Calculated properties

## hydroxylated anatase TiO2(001), with 4.7 terminal OH per nm², reaction O-H* + TiBr4 → O-TiBr3* + HBr (first ligand exchange), 1.28 nm² cell
HSE06-D3(BJ)//r²SCAN+rVV10 results
remark: not checked against measurements; other bonds change too
precursor-state adsorption energy before reaction (negative = bound): -1.31 eV

## the aqueous cleavage of the Si-Ge bond of SiH2(OH)-GeH3 (a cluster model of SiGe) by HF with H3O⁺, 3 further explicit waters, etchant at 1 mol/L, its parts already together, associative path
PBE0-D3(BJ)/SMD//B3LYP-D4 results
remark: this method missed its lab check
Gibbs energy change ΔG for forming the prereaction complex from the separated reactants at 25 °C: 23.6 kJ mol⁻¹
Gibbs energy of activation for TS1 measured from the separated reactants (Si-F formation and H transfer, 25 °C): 70.8 kJ mol⁻¹
Gibbs free energy of the intermediate (adduct) relative to the separated reactants at 25 °C: 68.8 kJ mol⁻¹
ΔG(separated reactants → TS2) for Si–Ge bond cleavage with 2 transfers of H at 25 °C: 89.6 kJ mol⁻¹
free energy of the product complex with respect to the isolated reactants at 25 °C: -71.1 kJ mol⁻¹

## monoclinic ZrO2 in P21/c, Fe migration by the interstitial mechanism, path: the lowest for long-range travel along one line, charge +3
GGA-PBEsol results
remark: a change of spin could lower the barrier; not checked against measurements
Em: 3.02 eV

## reaction Co(tmeda)Cl2* → CoCl2* + tmeda* on Si-terminated CoSi2(111) precovered with 6.1 I per nm², 1.49 nm² cell, tmeda: tetramethylethylenediamine
optB88-vdW//rev-vdW-DF2 results
remark: the same calculation in rev-vdW-DF2 missed its lab check on clean surfaces' barriers; an adsorbed state may be short-lived; the layer rearranges into a higher form than its reference, and a lower one may exist; the search may have missed a lower arrangement of the layer; getting through the layer probably has a higher barrier
Ea from the adsorbed reactant: 0.58 eV

## AlN in F-43m, mode I cleavage on (111), cleaved between atomic layers 1.89 Å apart, one surface Al-terminated and the other N-terminated
r²SCAN results
remark: may depend on the slab's thickness
energy per unit area to pull the two halves far apart without relaxation: 8.281 J/m2

## otherwise pristine GaP(110) surface, reaction Ga(CH3)2* → GaCH3* + CH3* (decomposition of an adsorbed fragment; the group's CH3 moves to a surface Ga atom that is bonded to its site, and its Ga atom bonds to a surface Ga atom that is bonded to its site) at two bonded surface atoms (Ga-CH3 and P-Ga(CH3)2), 1.25 nm² supercell
RPBE//r²SCAN+rVV10 results
remark: not checked against measurements
energy change of the reaction: 0.14 eV

## rutile SnO2, Sc_Sn, spin-polarized, total moment 1 μB at charge state 0 and 0 μB at charge state -1
HSE results
ΔQ (0/-1): 3.02 amu^½ Å
largest single-atom relaxation between charge states 0 and -1: 0.16 Å

## non-crystalline In-Zn oxide of metal composition In:Zn = 1:1, O atom (bonded to 3 In and 1 Zn; 2.47 Å from the defect) at an O vacancy holding one H (charge -1; as H on metal; the missing O was bonded to 1 In and 2 Zn; nearest metals Zn at 1.7 Å, In at 1.9 Å, Zn at 2.0 Å, Zn at 3.1 Å and Zn at 3.4 Å)
r²SCAN results
remark: such values missed their lab check; a learned potential made the glass; it may ionize in a larger cell; metals trap two of the electrons, and in HSE06 such forms are almost never as stable as charge +1
¹⁷O C_Q: -3.92 MHz
EFG asymmetry parameter η: 0.71

## SiBrI* dissociation to SiI* and Br* on C54-phase TiSi2(131) with mixed Si/Ti termination (indexed with a < b < c)
harmonic transition-state theory on RPBE//rev-vdW-DF2 results
remark: a bond is so stretched that an adsorbate may be little more than its pieces; further bonds break past the saddle
log10 of the forward rate constant in s⁻¹ at 200 °C: 12.1
log10 of the forward rate constant in s⁻¹ at 300 °C: 12.2
log10 of the forward rate constant in s⁻¹ at 400 °C: 12.2

## BAs (F-43m) with a substitutional cadmium concentration of 1.1×10²¹ cm⁻³ (3.12% of the boron sublattice), without spin-orbit coupling, periodic arrangement of neutral dopant atoms, undoped bulk r2SCAN cell dimensions
r²SCAN results
remark: not checked against measurements
spectral weight of the unfolded band at the Fermi surface: 54 %
fraction of the band's weight on cadmium at the Fermi surface: 11 %
site-projected band weight at the Fermi surface (replaced atom, before doping): 1.4 %

## amorphous In-Ga-Zn oxide (In:Ga:Zn = 2:1:3), O atom (bonded to 2 In and 1 Zn; 2.86 Å from the defect) at interstitial H (charge -1; as H on metal; nearest metals In at 1.9 Å, In at 2.0 Å, In at 3.0 Å, Zn at 3.5 Å and Zn at 3.6 Å)
r²SCAN results
remark: not checked against measurements; a learned potential made the glass; usually not the lowest form at this charge; includes a lasting rearrangement of the glass; without the cell's charged background, about 0.2 eV higher per unit of positive charge; with the core hole its sign may differ
initial-state O 1s core-level binding energy shift relative to the O average in the defect-free film: -0.66 eV
defect-induced initial-state shift in the O 1s binding energy of the same atom: -0.12 eV

## Ta4N5 in I4/m, C trapped at a vacancy of Ta, C next to 1 N, host N displaced off the lattice sites, including the vacancy's formation, C taken from CH4 with release of H2, removed Ta referred to the pure element
RPBE on rescaled r²SCAN geometries results
remark: not checked against measurements; a site further from the vacancy may bind it more
heat of solution without zero-point correction: 6.21 eV
ZPE-corrected solution energy (ZPE from r2SCAN): 5.71 eV

## wurtzite ZnO in P63mc, Re_Zn, spin-polarized, total moment 1 μB at charge state +4 and 2 μB at charge state +3
r²SCAN results
remark: an unsure charge correction; one charge would lose its carrier to a band; such energies were too low in their lab check
Eem^vert (e⁻ capture, initial q = +4): 0.97 eV
optical ionization energy (vertical) for hole detrapping from charge +4: 0.29 eV

## (100) silicon with a 2×1 dimer reconstruction and every dimer atom singly F-terminated, etch step (*O)(*Si)(*SiF)SiF + F2(g) → (*O)(*Si)SiF2 + *SiF2 (F2 breaking the Si-Si dimer bond; O inserted in one of its back bonds), 1.18 nm² surface cell
r²SCAN+rVV10 results
shorter of the two new Si-F bond lengths in the product: 1.57 Å
newly formed Si-F bond distance in the relaxed product, longer of two: 1.59 Å

## the aqueous equilibrium [Mn(H2O)6]³⁺ + H2PO4⁻ ⇌ [Mn(H2PO4)(H2O)5]²⁺ + H2O, ligand, in any protonation state: phosphate
r²SCAN-D4/SMD//B3LYP-D4 with no outer waters results
remark: the same calculation in ωB97M-V/SMD missed its lab check; the method's mean absolute error on like measurements is 10.1 log units
log10 of the stability constant at 25 °C: 16.7

## clean Si0.5Ge0.5(100) with the p(2×2) buckled-dimer reconstruction, recoil ejection of Si from the surface, kick along the outward normal to the Si atom, which has 3 Si-Ge and 1 Si-Si bonds to the surface and lies 1.55 Å below the highest atom, 1.22 nm² cell at 0 K
PBEsol on r²SCAN geometries results
remark: not checked against measurements
ΔE for removal of neutral Si to infinity (all atoms frozen): 7.53 eV